First-principles data

When BaCuN (space group P42/mmc) is calculated with DFT (r2SCAN), the density is 6.10 g/cm³, the energy above competing phases is 99 meV/atom, the cohesive energy is 3.96 eV/atom and the states at Fermi level is 0.15 per eV per atom.
We ran DFT (r2SCAN) on Mn₃Fe₆Ga₃Ge₂ (space group P6̄m2, #187) and found that its density is 7.29 g/cm³, its energy above competing phases is 123 meV/atom, its cohesive energy is 3.89 eV/atom and its states at Fermi level is 0.42 per eV per atom.
We ran DFT (r2SCAN) on HeZr₆Nb₄Ge₆ (space group P3̄1m, #162) (NSP calculation) and found that its density is 7.38 g/cm³, its cohesive energy is 5.47 eV/atom and its states at Fermi level is 0.727 per eV per atom.
We ran r2SCAN+rVV10 on ThRuTe (space group P4/nmm, #129) and found that its density is 9.62 g/cm³, its energy above competing phases is 344 meV/atom, its cohesive energy is 5.77 eV/atom and its states at Fermi level is 0.42 per eV per atom.
We ran DFT (r2SCAN) on Pd₆As₂P (space group C2/m, #12) and found that its density is 9.60 g/cm³, its cohesive energy is 4.10 eV/atom and its states at Fermi level is 0.474 per eV per atom.
We ran DFT (r2SCAN) on SrSF (space group I4/mmm, #139) and found that its density is 3.74 g/cm³ and its cohesive energy is 4.79 eV/atom.
When TlInO₂Cl₂ (space group P2₁/m, #11) is calculated with r2SCAN+rVV10, the density is 5.80 g/cm³.
In experiments on Ba4Al5 (P63/mmc), the density is 3.88 g/cm³ (single crystal, measured density). We ran DFT (r2SCAN) on Ba₄Al₅ (space group P3̄m1, #164) and found that its density is 3.96 g/cm³, its energy above competing phases is 28 meV/atom, its cohesive energy is 3.16 eV/atom and its states at Fermi level is 0.72 per eV per atom.